{"formula": "bare (110) face of molybdenum", "case": "reaction [C4H11O3Si]H* + MoO2Cl2 → [C4H11O3Si]MoO2Cl* + HCl at a full inhibitor layer of butyltrihydroxysilane (bound by Si(nBu)(OH)3 → SiC4H11O3* + ½ H2; 5.2 per nm²), cell footprint 1.54 nm²", "xc": "rev-vdW-DF2//r²SCAN+rVV10", "remark": "not checked against measurements; from a constrained structure, not a true saddle; the reference layer relaxed to a lower form; the top may be a constrained point on the way into the layer", "TS energy relative to separated reactants [eV]": 0.83}
{"formula": "NiSi(010) without adsorbates, in the Pnma convention that takes b as the shortest axis", "case": "reaction Ru(EtCp)2 → Ru(EtCp)* + EtCp* (Ru(EtCp)2 = bis(ethylcyclopentadienyl)ruthenium) at a full inhibitor layer of aniline (bound by aniline → C6H6N* + H*; 2.7 per nm²), less one molecule per cell,, 1.13 nm² slab cell, gas phase at 10 Pa", "xc": "transition-state theory on optB88-vdW//r²SCAN+rVV10", "remark": "not checked against measurements; crowded by its periodic images; from a constrained structure, not a true saddle; the slab has a lower form; with estimated vibrations", "log10(r_net / s⁻¹) per site at 150 °C, competing reactions neglected": -3.8, "log10(r_net / s⁻¹) per site at 250 °C, competing reactions neglected": -1.5, "log10(r_net / s⁻¹) per site at 350 °C, competing reactions neglected": -1.4}
{"formula": "OH-terminated a-WO3 (4.1 OH/nm²) as a model for tungsten native oxide", "case": "bis(ethylbenzene)molybdenum adsorbed, cell footprint 1.46 nm²", "xc": "transition-state theory on HSE06-D3(BJ)//r²SCAN+rVV10", "remark": "not checked against measurements; an electron probably moves on adsorption; its electronic state is in doubt; one patch of a glass that a learned potential made; the adsorbed molecule is an ion", "Arrhenius activation energy of molecular desorption at 250 °C [eV]": 1.37, "150 °C rate constant for desorption as the intact molecule, as log10(k/s⁻¹)": 1.9, "250 °C rate constant for desorption as the intact molecule, as log10(k/s⁻¹)": 5.0, "350 °C rate constant for desorption as the intact molecule, as log10(k/s⁻¹)": 7.2, "450 °C rate constant for desorption as the intact molecule, as log10(k/s⁻¹)": 8.7}
{"formula": "OH-terminated amorphous Al2O3 (7.2 OH nm⁻²)", "case": "reaction WF6 → WF5* + F* at a full inhibitor layer of (dimethylamino)trimethylsilane (bound by SiMe3(NMe2) + H* → SiC3H9* + C2H7N; 2.7 per nm²), 1.11 nm² slab cell, gas phase at 10 Pa", "xc": "transition-state theory on HSE06-D3(BJ)//r²SCAN+rVV10", "remark": "not checked against measurements; one patch of a glass that a learned potential made; the slab has a lower form; with estimated vibrations", "log10 of the first-order rate constant for reaction of the adsorbed species, in s⁻¹, at 400 °C": 0.3}
{"formula": "bare (111) face of rhodium", "case": "reaction SiMe3(NMe2) → C5H14NSi* + H* (by C-H scission; SiMe3(NMe2) = (dimethylamino)trimethylsilane), cell footprint 0.99 nm²", "xc": "r²SCAN+rVV10", "remark": "this method missed its lab check on barriers; r2SCAN+rVV10's magnetism here may be an artefact", "activation energy Ea referenced to the adsorbed state [eV]": 0.38, "TS energy relative to separated reactants [eV]": -1.15}
{"formula": "α-cristobalite SiO2(101) with 4.9 Si-H per nm²", "case": "reaction Si-H* + RuCp2 → Si-Ru(C5H5)* + CpH (RuCp2 = bis(cyclopentadienyl)ruthenium), 1.63 nm² cell", "xc": "optB88-vdW//r²SCAN+rVV10", "remark": "not checked against measurements", "energy of the adsorbed products relative to the separated reactants [eV]": 1.48, "net reaction energy with reactants and products at infinite separation [eV]": 2.21, "by-product desorption energy [eV]": 0.73}
{"formula": "bare (111) face of copper", "case": "bis(acetylacetonato)dicarbonylruthenium adsorbed on a full inhibitor layer of butanethiol (bound by BuSH → C4H9S* + ½ H2; 6.1 per nm²), less one molecule per cell,, cell footprint 1.48 nm²", "xc": "rev-vdW-DF2//r²SCAN+rVV10", "remark": "not checked against measurements", "molecular adsorption energy (negative if bound) [eV]": -0.79}
{"formula": "pristine TiN(100)", "case": "reaction C8H17S* + H2 → OctSH + H* at a full inhibitor layer of 1-octanethiol (bound by OctSH → C8H17S* + ½ H2; 5.6 per nm²), cell footprint 1.78 nm²", "xc": "optB88-vdW//r²SCAN+rVV10", "remark": "r2SCAN+rVV10 missed its lab check on layers' densities and losses", "energy of the adsorbed products relative to the separated reactants [eV]": 0.99, "net reaction energy with reactants and products at infinite separation [eV]": 2.71, "ΔE, separated reactants → separated products, annealed surface [eV]": 2.44, "by-product desorption energy [eV]": 1.73}
{"formula": "bare (110) face of tungsten", "case": "reaction HfCl4 → HfCl3* + Cl* at a full inhibitor layer of ethanol (bound by EtOH → C2H5O* + ½ H2; 6.7 per nm²), 1.48 nm² slab cell, gas phase at 10 Pa", "xc": "transition-state theory on rev-vdW-DF2//r²SCAN+rVV10", "remark": "not checked against measurements; an inhibitor lifts off the surface, over an unknown barrier; from a constrained structure, not a true saddle; includes a rearrangement of the surface; the inhibitors move aside, over an unknown barrier; the top may be a constrained point on the way into the layer; with estimated vibrations", "log10 of the first-order rate constant for reaction of the adsorbed species, in s⁻¹, at 250 °C": -0.8}
{"formula": "bare (0001) face of ruthenium", "case": "reaction TiBr4 → TiBr4* (between the inhibitors) at a full inhibitor layer of (dimethylamino)trimethylsilane (bound by SiMe3(NMe2) → SiC5H14N* + ½ H2; 1.9 per nm²), 1.57 nm² slab cell, gas phase at 10 Pa", "xc": "transition-state theory on r²SCAN+rVV10", "remark": "not checked against measurements; from a constrained structure, not a true saddle; the adsorbed precursor is ionized, so this holds only at about one per cell; the inhibitors move aside, over an unknown barrier; the top may be a constrained point on the way into the layer; with estimated vibrations", "Arrhenius activation energy for reaction from the adsorbed state (400 °C) [eV]": 0.10, "log10(ν / s⁻¹) of the reaction out of the adsorbed state at 400 °C": 12.8, "log10 of the first-order rate constant for reaction of the adsorbed species, in s⁻¹, at 400 °C": 12.1, "log10 of forward reaction events per site per second at 400 °C, disregarding the reverse reaction": 4.0}
{"formula": "OH-terminated amorphous HfO2 (6.7 OH nm⁻²)", "case": "reaction O-H* + Mo(NtBu)2(NMe2)2 → O-Mo(NtBu)(NHtBu)(NMe2)2* (Mo(NtBu)2(NMe2)2 = bis(tert-butylimido)bis(dimethylamido)molybdenum), 2.39 nm² slab cell, gas phase at 10 Pa", "xc": "transition-state theory on optB88-vdW//r²SCAN+rVV10", "remark": "r2SCAN+rVV10 missed its lab check on sticking probabilities; one patch of a glass that a learned potential made; with estimated vibrations", "log10 of the first-order rate constant for reaction of the adsorbed species, in s⁻¹, at 250 °C": 10.8}
{"formula": "wurtzite CoO(0001) with 5.7 bridging OH per nm² (a model of cobalt's native oxide)", "case": "reaction HfCl4 → HfCl4* (between the inhibitors) at a full inhibitor layer of butylphosphonic acid (bound by BuPO3H2 → PC4H10O3* + H*; 2.8 per nm²), 1.40 nm² cell", "xc": "rev-vdW-DF2//r²SCAN+rVV10", "remark": "not checked against measurements; this method nearly closes the oxide's gap", "energy of the adsorbed products relative to the separated reactants [eV]": -1.73}
{"formula": "Cu2O(100) with 5.6 bridging OH per nm² (a model of copper's native oxide), carrying the product of O-H* + Mo(MeCp)(CO)2(NO) → O-Mo(CO)2(NO)* + MeCpH", "case": "reaction Mo(CO)2(NO)* + H2 → MoH(CO)2(NO)* + H* (with that H on an atom that held the fragment), cell footprint 1.43 nm²", "xc": "r²SCAN+rVV10", "Bader charge on the reacting O atom in the transition state [e]": -1.19, "Bader charge on the reacting Mo atom in the transition state [e]": 1.56}
{"formula": "native oxide of molybdenum, modeled as amorphous MoO3 with 4.1 OH per nm²", "case": "reaction O-[C4H12NSi]* + HfCl4 → O-HfCl3* + [C4H12NSi]Cl at a full inhibitor layer of bis(dimethylamino)dimethylsilane (bound by SiMe2(NMe2)2 + H* → SiC4H12N* + C2H7N; 2.0 per nm²), cell footprint 1.46 nm²", "xc": "r²SCAN+rVV10", "remark": "not checked against measurements; one patch of a glass that a learned potential made", "energy of the adsorbed products relative to the separated reactants [eV]": -0.64, "net reaction energy with reactants and products at infinite separation [eV]": 0.34}
{"formula": "H/Si(110) (1 H on each first-layer Si)", "case": "GeCl4 adsorbed, 1.25 nm² slab cell, gas phase at 10 Pa", "xc": "transition-state theory on optB88-vdW//r²SCAN+rVV10", "remark": "not checked against measurements", "log10 of the equilibrium fractional coverage by the intact molecule at 250 °C, ignoring reactions": -8.4}
{"formula": "hydroxylated hexagonal La2O3(0001), with 10.0 OH per nm²", "case": "HfCl4 adsorbed on a full inhibitor layer of butanethiol (bound by BuSH + OH* → C4H9S* + H2O; 5.8 per nm²), 1.20 nm² cell", "xc": "r²SCAN+rVV10", "remark": "not checked against measurements; the slab has a lower form; the surface has many forms, and lower ones may exist", "molecular adsorption energy (negative if bound) [eV]": -0.35}
{"formula": "AlN(0001), with NH2 on three in four of the top Al atoms and NH3 on the rest, carrying the product of N-H* + Ru(dmpd)2 → N-Ru(dmpd)* + Hdmpd", "case": "reaction Ru(dmpd)* + H2 → RuH* + Hdmpd, cell footprint 1.00 nm²", "xc": "r²SCAN+rVV10", "remark": "not checked against measurements; the polar slab has an unscreened field; the precursor's own reaction is doubtful; the reference surface relaxed to a lower form", "energy of the adsorbed products relative to the separated reactants [eV]": 0.42}
{"formula": "H-passivated Ge(100)-2×1 with each dimer atom bonded to one H", "case": "reaction MoCl5 → MoCl4* + Cl*, cell footprint 1.28 nm²", "xc": "rev-vdW-DF2//r²SCAN+rVV10", "remark": "not checked against measurements", "ΔE, separated reactants → adsorbed products, annealed surface [eV]": -0.88}
{"formula": "amorphous Si3N4 surface with 4.3 NH2 nm⁻² and 4.3 NH nm⁻²", "case": "reaction N-H* + MoCp2H2 → N-MoH2(C5H5)* + CpH (MoCp2H2 = bis(cyclopentadienyl)dihydridomolybdenum) at a full inhibitor layer of acetic acid (bound by AcOH + NH2* → C2H3O2* + NH3; 4.3 per nm²), cell footprint 1.16 nm²", "xc": "rev-vdW-DF2//r²SCAN+rVV10", "remark": "not checked against measurements; its edge-sharing tetrahedra may be unusually reactive; one patch of a glass that a learned potential made; other bonds change too; the slab has a lower form", "energy of the adsorbed products relative to the separated reactants [eV]": 1.27, "net reaction energy with reactants and products at infinite separation [eV]": 2.26}
{"formula": "pristine TiC(100)", "case": "reaction HfCp(NMe2)3 → Hf(NMe2)3* + C5H5* (HfCp(NMe2)3 = (cyclopentadienyl)tris(dimethylamido)hafnium), 1.21 nm² slab cell, gas phase at 10 Pa", "xc": "transition-state theory on rev-vdW-DF2//r²SCAN+rVV10", "remark": "this method missed its lab check on sticking probabilities; a higher saddle may lie on the way; a structure isn't fully relaxed; the saddle covers only part of the step; with estimated vibrations", "log10 of the first-order rate constant for reaction of the adsorbed species, in s⁻¹, at 250 °C": 2.6}
{"formula": "rutile SnO2(110), hydroxylated (terminal OH: 4.7 nm⁻², bridging OH: 4.7 nm⁻²)", "case": "reaction O-[C3H9Si]* + MoO2Cl2 → O-MoOCl2(O[C3H9Si])* at a full inhibitor layer of (dimethylamino)trimethylsilane (bound by SiMe3(NMe2) + H* → SiC3H9* + C2H7N; 2.3 per nm²), less one molecule per cell,, cell footprint 1.29 nm²", "xc": "r²SCAN+rVV10", "remark": "not checked against measurements; sensitive to the slab's thickness", "energy of the adsorbed products relative to the separated reactants [eV]": -0.88}
{"formula": "bare (111) face of platinum", "case": "reaction Ru(tmm)(CO)3 → C7H5O3Ru* + H* (by C-H scission; Ru(tmm)(CO)3 = tricarbonyl(trimethylenemethane)ruthenium) at a full inhibitor layer of 3-hexyne (bound by hexyne → C6H9* + ½ H2; 3.0 per nm²), cell footprint 1.67 nm²", "xc": "r²SCAN+rVV10", "remark": "not checked against measurements", "energy of the adsorbed products relative to the separated reactants [eV]": 1.56}
{"formula": "OH-terminated amorphous InGaZnO4 (6.9 OH nm⁻²)", "case": "reaction O-H* + Ru(PhEt)(Et-chd) → O-Ru(Et-chd)(PhEt·H)* (Ru(PhEt)(Et-chd) = (1-ethyl-1,4-cyclohexadiene)(ethylbenzene)ruthenium), 1.16 nm² slab cell, gas phase at 10 Pa", "xc": "transition-state theory on HSE06-D3(BJ)//r²SCAN+rVV10", "remark": "r2SCAN+rVV10 missed its lab check on sticking probabilities; a higher saddle may lie on the way; a lower path may exist; an unconfirmed saddle; crowded by its periodic images; from a constrained structure, not a true saddle; one patch of a glass that a learned potential made; the product can fall back, so it assumes a further step that takes 1 s; the slab has a lower form; with estimated vibrations", "log10(r_net / s⁻¹) per site at 150 °C, competing reactions neglected": -12.8, "log10(r_net / s⁻¹) per site at 250 °C, competing reactions neglected": -13.1, "log10(r_net / s⁻¹) per site at 350 °C, competing reactions neglected": -13.6, "log10(r_net / s⁻¹) per site at 450 °C, competing reactions neglected": -14.0}
{"formula": "model Ru native oxide: disordered RuO2 overlayer on Ru(0001), 3.8 OH per nm²", "case": "reaction O-H* + Ru(EtCp)2 → O-Ru(EtCp)* + EtCpH (Ru(EtCp)2 = bis(ethylcyclopentadienyl)ruthenium) at a full inhibitor layer of acetylacetone (enol) (bound by Hacac + OH* → C5H7O2* + H2O; 2.5 per nm²), cell footprint 1.57 nm²", "xc": "r²SCAN+rVV10", "remark": "one patch of a glass that a learned potential made", "Bader charge on the reacting O atom in the transition state [e]": -0.96, "Bader charge on the reacting H atom in the transition state [e]": 0.36, "Bader charge on the reacting Ru atom in the transition state [e]": 0.86, "Bader charge on the reacting C atom in the transition state [e]": -0.14}
{"formula": "Si0.5Ge0.5(100)-(2×1), with one H on each dimer atom", "case": "reaction MoOCl4 → MoOCl3* + Cl* (opening one of the surface's Si-Ge bonds), 1.22 nm² cell", "xc": "r²SCAN+rVV10", "remark": "one random arrangement of the alloy; other bonds change too", "newly formed Mo-Ge bond length in the product [angstrom]": 2.58, "newly formed Cl-Si bond length in the product [angstrom]": 2.07}
{"formula": "amorphous TiO2 with 4.1 OH/nm² after O-H* + Ru(dmpd)2 → O-Ru(dmpd)* + Hdmpd", "case": "H2 adsorbed, cell footprint 1.46 nm²", "xc": "rev-vdW-DF2//r²SCAN+rVV10", "remark": "not checked against measurements; one patch of a glass that a learned potential made; the precursor's own reaction is doubtful", "molecular adsorption energy (negative if bound) [eV]": -0.37}